Computed values

α-Al2O3(0001) slab with a fluorinated surface holding 15.3 F per nm², ligand transfer F* + HBr → Br* + HF, which hands Br to a top Al atom (originally bonded to 3 O and 3 F), surface unit cell of 1.37 nm² by transition-state theory on rev-vdW-DF2//r2SCAN+rVV10 (remark: r2SCAN+rVV10 missed its lab check on barriers; a lower path may exist) => log10 of the rate of passing over the activation barrier in s⁻¹ per available site, gas reactant at 1 Torr, 150 °C -37.5, log10 of the rate of passing over the activation barrier in s⁻¹ per available site, gas reactant at 1 Torr, 250 °C -29.7, log10 of the rate of passing over the activation barrier in s⁻¹ per available site, gas reactant at 1 Torr, 350 °C -24.5, log10 of the surface reaction rate constant in s⁻¹ at 150 °C, from the adsorbed state -29.8